Calculated properties

Crystal; Symmetry; Case; Functional; Result
NbS4Sn; C2/m, No. 12; -; rev-vdW-DF2; cell volume per atom 22 Å³/atom
tetragonal O4SrW; -; (101) surface, 14.8 Å thin film; vdW-DF-C09; E_vac − E_CBM 1.1 eV
MoNi2; -; slab cut parallel to the (001) plane, t_film ≈ 8 Å, surface ∥ parent {0001}_hex; DFT (LDA); E_vac − EF 5.0 eV
RhSbSe4; C2/m, No. 12; two-dimensional (2D) nanosheet, number of layers: 1; HISS+SOC; E_vac − E_CBM 5.0 eV